Calculated properties

| compound | space group | case | functional | remark | result | experiment |
|---|---|---|---|---|---|---|
| Ag2RbKO4 | #38 | - | WC | doubtful: it includes the strain energy of another functional's geometry | mixing enthalpy with respect to Cmcm RbAgO2 and Cmcm KAgO2 4.273 meV/atom | - |
| Nb6PdGa | Pm-3 | neutral C interstitial, 32-atom cell, from the pure elements | MACE-MPA-0 (machine-learned potential) | - | energy of formation 1.0 eV | - |
| Ga4N3P | I-42m | C substituting for N (site 2 of 2), 16.7% C | HSE06 hybrid DFT | - | computed energy gap between occupied and unoccupied states 0.000 eV | - |
| CaCs2Cl2I2 | #139 | - | HSE06 hybrid DFT | - | computed VBM–CBM gap 5.4 eV | - |
| Sn3ZrS5Te3 | #156 | - | rVV10 | - | mean density of states in a window of roughly ±0.4 eV centred on EF 0.350 states/eV per atom | - |
| (010)-oriented ordered Mg0.5Hg0.5S surface | #33 | 4.1 Å film | HSE06 hybrid DFT | - | average nearest-neighbor distance 2.397 Å; slab thickness d between the centres of the outermost atoms 2.440 Å; smallest interatomic separation 2.372 Å | - |
| HgCd2MgSe4 | #121 | - | PET-OMat-S (machine-learned potential) | - | B0 44 GPa | - |
| Ag12Ba | #12 | neutral silver self-interstitial, 26-atom cell | DFT (PBEsol) | - | mean density of states in a window of roughly ±0.4 eV centred on EF 0.283 states/eV per atom | - |
| Sn5Ge3Si4 | #156 | - | rev-vdW-DF2 | - | computed energy gap between occupied and unoccupied states 0.000 eV | - |
| Ga3CuIr4 | #69 | - | DFT (PBEsol) | - | V/N 13 Å³/atom | - |
| CuAu3 | #194 | - | WC | - | computed VBM–CBM gap 0.0 eV | CuAu3 (ordered L1_2, Pm-3m): band gap = 0 eV (metallic, no gap) |
| Sn6Fe4Y | - | (001)-oriented slab, about 9 Å thick (on the ordered crystal's own axes), with Si for the outermost Sn | HSE06 hybrid DFT | - | mean density of states in a window of roughly ±0.2 eV centred on EF 0.280 states/eV per atom; spin polarization near EF 14.82 %; largest single-site spin moment (m_max) 2.783 μ_B | - |
| Zn10S2TeSe7 | #5 | middle pair | HSE06 hybrid DFT | - | computed widest DOS gap near the Fermi level EF 2.357 eV; computed energy gap between occupied and unoccupied states 2.357 eV | - |
| Ba2Pd4GaSb3 | P-4m2 | - | HSE06 hybrid DFT | - | mean density of states in a window of roughly ±0.4 eV centred on EF 0.445 states/eV per atom | - |
| Mg2RaS3 | #71 | arsenic-for-sulfur substitution (6-fold site), 1 in 27 | r2SCAN meta-GGA | - | computed widest DOS gap near the Fermi level EF 1.445 eV; computed energy gap between occupied and unoccupied states 0.645 eV | - |
| Fe2Ba2LiN3 | #15 | oxygen-for-nitrogen substitution (6-fold site), 1 in 12 | HSE06 hybrid DFT | - | total magnetic moment per cell 0.974 μ_B; largest single-site spin moment (m_max) 2.775 μ_B | - |
| (11-20)-oriented InAuPd2Sc4 surface | #166 | 9.5 Å film | DFT (PBEsol) | - | E_surf 1.2 J m-2 | - |
| Rh3Ti5 | #193 | - | HSE06 hybrid DFT | - | mean density of states in a window of roughly ±0.4 eV centred on EF 0.838 states/eV per atom | - |
| CrCu2S4 | #121 | - | optB88-vdW | doubtful: it includes the strain energy of another functional's geometry | ΔEf -0.5 eV per atom | - |
| Zn3SSe2 | I-4m2 | (100) surface, 5.9 Å film | r2SCAN+D4 | - | IP 6.0 eV | - |
| Pt2MnSe6 | #12 | 2D sheet, 1 layer | HSE06 hybrid DFT | - | magnetic moment 0.3 Bohr magnetons per atom | - |
| Zr2CuLaN4 | #11 | zinc-for-copper substitution, 1 in 4 | DFT (PBEsol) | doubtful: it relaxed to a cell whose proportions differ from the given one's by over 8% | computed energy gap between occupied and unoccupied states 0.000 eV | - |
| (11-20)-oriented In4HgP4S surface | #160 | 8.3 Å film | N12-SX | - | EA 3.6 eV | - |
| Mg3RuO6 | R-3 | Fe substituting for Ru (site 2 of 2), 1 in 4 | HSE06 hybrid DFT | - | spin polarization near EF 66.73 %; total magnetic moment per cell 8 μ_B; largest single-site spin moment (m_max) 2.885 μ_B | - |
| ScZnIn | P-62m | (10-10) surface, 19.7 Å film | HSE06 hybrid DFT | doubtful: it includes the strain energy of another functional's geometry | E_surf 1.2 J m-2 | - |
| PdPtCo2Si2 | #99 | neutral silicon vacancy (next to 4 Co, 1 Pd and 4 Pt), 24-atom cell, from the pure elements | DFT (PBEsol) | - | energy of formation 3.4 eV | - |
| ZnAg2ScF7 | #44 | copper-for-zinc substitution, 1 in 4 | HSE06 hybrid DFT | - | substitution energy 1.9 eV | - |
| ordered MoS0.5Se1.5 | #25 | neutral selenium vacancy (site 3 of 3), 48-atom cell, from the pure elements | PET-OMat-S (machine-learned potential) | doubtful: it includes the strain energy of another functional's geometry | energy of formation 2.6 eV | - |
| PdTe2 | P-3m1 | Hf substituting for Pd, 1 in 9 | r2SCAN meta-GGA | - | substitution energy -0.6 eV | - |
| Ga8As5Sb3 | Pmm2 | neutral As vacancy (site 3 of 4), 32-atom cell | r2SCAN-L | - | computed energy gap between occupied and unoccupied states 0.000 eV | - |
| ZnSn4MgO6 | - | 2D sheet | r2SCAN+D3(BJ) | doubtful | IP 5.3 eV | - |
| Nb2W2CN3 | P3m1 | - | HISS | - | mean density of states in a window of roughly ±0.4 eV centred on EF 0.208 states/eV per atom | - |